We ran PBEsol on HSE06 geometries on $\mathrm{N_{O}}$ in bixbyite indium(III) oxide (charge +3, spin 1, about C1 symmetry, nucleus: In with 5 O at 2.09 to 2.19 Å, 2.62 Å from the atom with the most spin) and found that its ¹¹⁵In nuclear quadrupole coupling constant is 277 MHz and its atomic spin population (Voronoi partitioning) is 0.015 electrons.
We ran PBEsol on HSE06 geometries on a nearest-neighbor $\mathrm{N_{O}}$–$\mathrm{Zn_{Ga}}$ pair in IGZO (InGaZnO$_{4}$) [P2/m, monoclinic] (Ga and Zn ordered in rows, charge +3, spin 1/2, on the O site with 1 Ga and 3 In at a mean 2.15 Å, about C1 symmetry, nucleus: In with 5 O at 2.05 to 2.27 Å and 1 N at 2.28 Å, 2.28 Å from the atom with the most spin) and found that its ¹¹⁵In nuclear quadrupole coupling constant is 133 MHz and its atomic spin population (Voronoi partitioning) is 0.013 electrons.